Simulation summary

* Sr₃HfTi₂O₉ (No. 164), (011̄1) surface plane, top layer HfTi₂O₆, then Sr₃O₃, from the bulk band edges: HSE06 ionisation energy 6.73 eV
* BiSbSe3 (Pnma), (102) surface, ending in Se over Bi, from the bulk band edges: r²SCAN+rVV10 ionisation energy 5.35 eV
* PbNiF₆ (No. 148), (011̄2) surface plane, top layer F, then 2 F, from the bulk band edges: HSE06 ionisation energy 10.34 eV
* Hg-1212 (Hg1212), (103) surface plane, top layer O, then O and Ba, from the bulk band edges: HSE06 ionisation energy 4.85 eV
* SrMgAsF (No. 129), (102) surface plane, top layer MgF, then As, from the bulk band edges: HSE06 ionisation energy 4.31 eV
* Ca₂CuZn₂P₃ (No. 194), (101̄2) surface plane, top layer half a plane of Ca, then Cu (out of CuP₂), 2 P (out of CuP₂), Zn, half a plane of Ca and Zn, from the bulk band edges: r2SCAN ionisation energy 2.71 eV
* germanium diselenide (No. 43), (010) surface plane, top layer Ge, then Se, from the bulk band edges: HSE06 ionisation energy 6.15 eV
* orthorhombic silicon diselenide (No. 72), (110) surface plane, top layer Se, then Se and 2 Si, from the bulk band edges: HSE06 ionisation energy 6.20 eV
* Ba₄RhO₆ (No. 167), (022̄1) surface plane, top layer half a plane of Ba₂Rh, then O, from the bulk band edges: r2SCAN ionisation energy 2.59 eV
* Ge₂TeS (No. 11), (001) surface plane, top layer S, then Ge, from the bulk band edges: HSE06 ionisation energy 4.92 eV
* monoclinic gadolinium oxide (No. 12), (100) surface plane, top layer O, then Gd, from the bulk band edges: HSE06 ionisation energy 6.10 eV
* CdZn₃Se₄ (No. 38), (010) surface plane, top layer Se, then 2 Zn, from the bulk band edges: HSE06 ionisation energy 6.21 eV
* Sr2OsH6 (Fm-3m), (111) surface, ending in Sr over 3 H, from the bulk band edges: r2SCAN ionisation energy 3.35 eV
* CdZnSe₂ (No. 160), (112̄0) surface plane, top layer CdZnSe₂, then CdZnSe₂, from the bulk band edges: r²SCAN+rVV10 ionisation energy 5.79 eV
* Pd2OCl2 (I41/amd), (001) surface, ending in half a plane of Pd over Cl, from the bulk band edges: r2SCAN ionisation energy 7.11 eV
* TlMnAs₃S₆ (No. 159), (112̄0) surface plane, top layer S, then As, S, S (out of AsS), As and TlMnS, from the bulk band edges: r2SCAN ionisation energy 5.66 eV
* Bi₂Cu₂O₂TeSe (No. 99), (102) surface plane, top layer O, then Cu and Te, from the bulk band edges: r2SCAN ionisation energy 4.37 eV
* strontium chlorapatite (Sr₅(PO₄)₃Cl), (101̄0) surface plane, top layer half a plane of Sr, then O, from the bulk band edges: r2SCAN ionisation energy 5.13 eV
* SrW₂O₆ (No. 12), (001) surface plane, top layer half a plane of Sr, then 3 O, from the bulk band edges: HSE06 ionisation energy 2.70 eV
* DyPtSb (No. 216), (311) surface plane, top layer half a plane of Pt, then Sb, from the bulk band edges: r2SCAN (remark: 4f levels left out) ionisation energy 4.33 eV
* Ag₂HgSnS₄ (No. 121), (101) surface plane, top layer half a plane of Hg, then S, from the bulk band edges: HSE06 ionisation energy 6.03 eV
* Zn₂TeSe (No. 115), (100) surface plane, top layer ZnTe, then ZnSe, from the bulk band edges: HSE06 ionisation energy 5.85 eV
* CuBSeS (No. 24), (110) surface plane, top layer Se, then CuB, from the bulk band edges: r2SCAN ionisation energy 5.12 eV
* Sr₂BiV₃O₁₁ (No. 2), (100) surface plane, top layer O, then O, from the bulk band edges: r2SCAN ionisation energy 6.87 eV
* ZnBe₃Te₄ (No. 215), (100) surface plane, top layer half a plane of Be, then 2 Te, from the bulk band edges: HSE06 ionisation energy 5.45 eV
* SnGeO₃ (No. 14), (100) surface plane, top layer O, then Ge, from the bulk band edges: r²SCAN+rVV10 ionisation energy 6.07 eV
* CuNb13O33 (C2/m), (001) surface, ending in half a plane of NbO over O, from the bulk band edges: HSE06 ionisation energy 7.45 eV
* barium hexafluorozirconate (No. 67), (111) surface plane, top layer F (out of BaF₂), then F, BaF (out of BaF₂) and Zr, from the bulk band edges: HSE06 ionisation energy 10.23 eV
* Bi2Ga4O9 (Pbam), (001) surface, ending in half a plane of Bi2O2 over 2 O, from the bulk band edges: r2SCAN ionisation energy 5.39 eV
* GaAlSb₂ (No. 115), (100) surface plane, top layer AlSb, then GaSb, from the bulk band edges: r²SCAN+rVV10 ionisation energy 4.84 eV
* Ca₄GaNbO₈ (No. 14), (102̄) surface plane, top layer Ca, then O, from the bulk band edges: r2SCAN ionisation energy 3.93 eV
* Cs₂Al₂O(PO₄)₂ (No. 2), (11̄1) surface plane, top layer O, then O and AlO, from the bulk band edges: r2SCAN ionisation energy 7.58 eV